When the barium-tantalum pair (Ba(Hf)–Ta(Hf)) in monoclinic HfO2 (P2_1/c) (charge -2, spin 1/2, about C1 symmetry, nucleus: Ba with 7 O at 2.36 to 2.59 Å, part of the defect, 3.35 Å from the atom with the most spin) is calculated with HSE06 hybrid DFT (remark: the isotropic part lacks core polarization), the isotropic ¹³⁷Ba hyperfine coupling a is -2.70 MHz and the axial ¹³⁷Ba hyperfine coupling b (A∥ = a + 2b) is 0.42 MHz.